With r2SCAN, we obtain for La2Pd2PBiO2 (P4mm) (at 2.5 GPa) an a-axis lattice constant of 4.218 angstrom, a c of 8.625 angstrom, a mass density of 8.254 g/cm³, an average distance from each atom to its closest neighbor of 2.422 angstrom, a shortest La–neighbor distance in the first coordination shell of 2.371 angstrom and a distance from La to its farthest first-shell neighbor of 2.424 angstrom. Calculations on SrAl2S4 (I422) (-0.8% biaxial strain in the (110) plane) with r2SCAN yield an a-axis lattice constant of 7.486 angstrom, a c of 5.848 angstrom, a mass density of 2.735 g/cm³, an average distance from each atom to its closest neighbor of 2.382 angstrom, a shortest Sr–neighbor distance in the first coordination shell of 3.153 angstrom and a distance from Sr to its farthest first-shell neighbor of 3.174 angstrom.